Computed values

PBEsol+DMFT run on TiAu2 (I4/mmm), -1.5% biaxial strain in the (110) plane finished: max. long-lived d moment (PM state) = 0.374 μ_B, largest instantaneous d-shell magnetic moment = 1.676 μ_B, QP mass enhancement = 1.415
PBEsol+DMFT run on Cd1 Cr1 F6 Tl1 (P312, No. 149) finished: max. long-lived d moment (PM state) = 2.934 μ_B, largest instantaneous d-shell magnetic moment = 3.018 μ_B
PBEsol+DMFT run on Mn2 Na3 O6 Sb1 (C2/m, No. 12) finished: max. long-lived d moment (PM state) = 4.856 μ_B, largest instantaneous d-shell magnetic moment = 4.870 μ_B
PBEsol+DMFT run on Fe3 Mn1 Ni1 Pt1 (Pmm2, No. 25), at p = 5 GPa finished: max. long-lived d moment (PM state) = 1.907 μ_B, largest instantaneous d-shell magnetic moment = 2.465 μ_B
PBEsol+DMFT run on Co1 Ni4 (I4/m, No. 87) finished: max. long-lived d moment (PM state) = 1.255 μ_B, largest instantaneous d-shell magnetic moment = 1.742 μ_B, QP mass enhancement = 2.586
PBEsol+DMFT run on Mo1 Ni14 V1 (Imm2, No. 44) finished: max. long-lived d moment (PM state) = 0.290 μ_B, largest instantaneous d-shell magnetic moment = 1.921 μ_B, QP mass enhancement = 1.713
PBEsol+DMFT run on S1 Se3 Sn1 Ti1 (Pm, No. 6) finished: max. long-lived d moment (PM state) = 0.000 μ_B, largest instantaneous d-shell magnetic moment = 1.437 μ_B, QP mass enhancement = 1.021
PBEsol+DMFT run on NbV2Se4Te2 (P3m1) finished: max. long-lived d moment (PM state) = 0.684 μ_B, largest instantaneous d-shell magnetic moment = 1.920 μ_B, QP mass enhancement = 1.455
PBEsol+DMFT run on CoPdNi4 (C2/m), -1.5% uniaxial strain along [100] finished: max. long-lived d moment (PM state) = 1.497 μ_B, largest instantaneous d-shell magnetic moment = 1.836 μ_B, QP mass enhancement = 2.977
PBEsol+DMFT run on V (Im-3m), +2.25% uniaxial strain along [111], other dimensions held finished: max. long-lived d moment (PM state) = 0.347 μ_B, largest instantaneous d-shell magnetic moment = 1.944 μ_B, QP mass enhancement = 1.372
PBEsol+DMFT run on Re1 Se4 Ti1 (P2/m, No. 10) finished: max. long-lived d moment (PM state) = 0.099 μ_B, largest instantaneous d-shell magnetic moment = 1.526 μ_B, QP mass enhancement = 1.043
PBEsol+DMFT run on Ca2 Fe1 Ge3 Ir4 (P-4m2, No. 115) finished: max. long-lived d moment (PM state) = 2.459 μ_B, largest instantaneous d-shell magnetic moment = 2.702 μ_B
PBEsol+DMFT run on Cu1 La2 Ni1 Si4 (Amm2, No. 38), +1.2% equibiaxial strain in (001) finished: max. long-lived d moment (PM state) = 0.024 μ_B, largest instantaneous d-shell magnetic moment = 0.984 μ_B, QP mass enhancement = 1.046
PBEsol+DMFT run on F1 Na2 S2 V1 (C2/m, No. 12), at p = 4 GPa finished: max. long-lived d moment (PM state) = 1.326 μ_B, largest instantaneous d-shell magnetic moment = 2.174 μ_B, QP mass enhancement = 2.483
PBEsol+DMFT run on Fe7 Sn1 (I4/mmm, No. 139) finished: max. long-lived d moment (PM state) = 2.347 μ_B, largest instantaneous d-shell magnetic moment = 2.610 μ_B
PBEsol+DMFT run on B6 Co21 Mn2 (Fm-3m, No. 225), at p = 6 GPa finished: max. long-lived d moment (PM state) = 3.248 μ_B, largest instantaneous d-shell magnetic moment = 3.503 μ_B